Simulation summary

| Crystal | System | Theory | Remark | Result |
|---|---|---|---|---|
| α-cristobalite SiO2(101) surface with 4.9 single silanols/nm² | etch step (*CH2)2(*O)SiF + H(g) → (*CH2)2SiF• + *OH (H• breaking the Si-O back bond, from the O side; CH2 in place of two of the site's O neighbours), lateral cell size: 1.63 nm² | r2SCAN+rVV10 | not checked against measurements | adsorption energy ΔE_ads of the unreacted species (more negative = more strongly bound) -0.09 eV; reaction energy from separated reactants to product 1.06 eV; relative energy of the product at the best site found (separated reactants as zero) 0.83 eV |
| β-Si3N4(0001) slab with 6.0 NH2 and 6.0 NH surface sites per nm² | reaction N-Ti(NH2)2(NMe2)* + NH3 → N-Ti(NH2)3* + HNMe2 (co-reactant's ligand exchange; following N-H* + Ti(NMe2)4 → N-Ti(NMe2)3* + HNMe2 and then N-Ti(NMe2)3* + NH3 → N-Ti(NH2)(NMe2)2* + HNMe2 and then N-Ti(NH2)(NMe2)2* + NH3 → N-Ti(NH2)2(NMe2)* + HNMe2; the grafted Ti is bonded to one NH of the surface), computational cell spanning 1.50 nm^2 | rev-vdW-DF2//r2SCAN+rVV10 | not checked against measurements | binding energy of the reactant to the surface (negative if bound) -0.44 eV; E(separated products) − E(separated reactants) 0.28 eV; reaction energy from isolated reactants to adsorbed products (before desorption) 0.22 eV; gaseous product desorption energy 0.06 eV |
| hydroxylated HfO2(001) of the monoclinic phase, with 7.6 bridging OH groups per nm² | reaction O-TaCl4* + H2O → O-TaCl3(OH)* + HCl (co-reactant's ligand exchange; following O-H* + TaCl5 → O-TaCl4* + HCl; the grafted Ta is bonded to two O of the surface), computational cell spanning 1.06 nm^2 | r2SCAN+rVV10 | not checked against measurements | binding energy of the reactant to the surface (negative if bound) -1.26 eV; reaction energy ΔE at the best site sampled, with reactants and products at infinite separation -0.29 eV |
| Ge(100)-(2×1) with 0.5 ML SH and 0.5 ML H, one of each per dimer, every SH on the same side of the dimer row | reaction S-H* + SiH3(NiPr2) → S-SiH3* + HNiPr2 (first ligand exchange), 1.28 nm² simulation cell | rev-vdW-DF2//r2SCAN+rVV10 | not checked against measurements | E_ads of the unreacted molecule (negative = bound) -0.49 eV; energy of reaction between isolated reactants and isolated products -0.45 eV; reaction energy from separated reactants to adsorbed products, before desorption -0.85 eV; product desorption energy 0.39 eV |